Simulation summary

Al5P3As2 (R3m) by LDA => mean atomic volume 20.9 Å3/atom
BaYCuSe3 (Cmcm), (001)-plane biaxial strain: -3%, cell clamped out of plane by r2SCAN => calculated E_g^dir 1.385 eV
ordered KTe0.5S1.5 (Cc) by r2SCAN => ε(0) 6.6
IO2F (Cc), under biaxial strain of +3% in the (010) plane by DD-r2SCANH => calculated E_g^dir 4.529 eV
VN2F4 (P-1) by vdW-DF2 => maximum atom-resolved spin moment 0.976 μ_B
NaBa2SbO (P4/mmm) by HSE06 => crystal density 5.065 g/cm^3, mean nearest-neighbor separation 2.792 Å, lattice parameter along the a axis 5.383 Å, cell length c 4.926 Å, mean bond length between the Na site and its 2 nearest neighbours 2.463 Å
YScAg2 (Fm-3m) by PET-OMat-S (machine-learned potential) => bulk modulus K 67 GPa
K2MgSnSe4 (I-4) by PET-OMAD-S (machine-learned potential) => mean atomic volume 31.1 Å3/atom
V2B3 (Cmcm), under biaxial strain of -1% in the (001) plane by PBEsol (remark: without LO-TO splitting) => ω_max(Γ) 968 cm⁻¹
Ti2Os (P-3m1) by SevenNet-l3i5 (machine-learned potential) => lowest zone-center optical phonon frequency (negative if imaginary) 120.4 cm⁻¹
BiPO4 (Cmcm), pressurized to 6 GPa by r2SCAN => lattice parameter along the a axis 6.883 Å, cell parameter along the b axis 6.258 Å, cell length c 7.047 Å, crystal density 6.652 g/cm^3, mean nearest-neighbor separation 1.670 Å, shortest O–neighbor distance in the first coordination shell 1.531 Å; vs lab value: BiPO4 (P21/m) at ambient pressure: density = 6.323 g/cm³
CaAgBi (F-43m) by vdW-DF-cx => bulk modulus K 55 GPa
Ga2SiTe (I-42d), [001] axis strained uniaxially by +2% by PBEsol+D3 => mean atomic volume 25.5 Å3/atom
AuPd (P3m1) by PBEsol => density of states N(E) averaged over approximately E_F ± 0.2 eV 1.036 states/eV per atom, Fermi-surface average of v_F 3.283 10⁵ m/s, Drude plasma energy ħω_p averaged over directions 5.239 eV, unscreened plasma energy in the basal plane 5.571 eV, c-axis Drude plasma frequency 4.502 eV, orientationally averaged ρλ figure of merit 9.388 10⁻¹⁶ Ω m²
Mg3Zn3GeO8 (C2/m) by r2SCAN => ε(0) 12.2
MgPb4S5 (Immm) by r2SCAN => hole effective mass (harmonic mean over directions) 0.275 m_0